At the GW (G0W0 from HSE06) level, ZnInSbTe (R3m, No. 160) shows a calculated bandgap of 1.30 eV.